Computed values

When Pa2Ga in I4/mcm is calculated with GGA-PBE, the magnetic moment is 0.00 μB per atom.
We ran r²SCAN on NaCaLaTe3 in Imm2 and found that its magnetic moment is 0.00 μB per atom.
We ran r²SCAN on Sc2CuBe in Fm-3m and found that its magnetic moment is 0.00 μB per atom.
We ran r²SCAN+rVV10 on HfI4Zr in P21/m, No. 11 and found that its magnetic moment is 0.00 μB per atom.
We ran r²SCAN on OsSTe in P213, No. 198 and found that its magnetic moment is 0.00 μB per atom.
We ran r²SCAN on ClPRe in P21/c, No. 14 and found that its magnetic moment is 0.00 μB per atom.
When AuSnTh in P63mc, No. 186 is calculated with r²SCAN, the magnetic moment is 0.00 μB per atom.
When AcAsSTe3 in P4/nmm, No. 129 is calculated with r²SCAN+rVV10, the magnetic moment is 0.00 μB per atom.
When NiAs-type scandium monotelluride is calculated with r²SCAN, the magnetic moment is 0.00 μB per atom.
We ran r²SCAN on Heusler Pd2MnAl in Fm-3m (remark: the magnetic order is undecided) and found that its magnetic moment is 1.09 μB per atom.
We ran r²SCAN on Li2MgO4Zr in I-4m2, No. 119 and found that its magnetic moment is 0.00 μB per atom.
We ran r²SCAN on MgNiPb in Pnma and found that its magnetic moment is 0.00 μB per atom.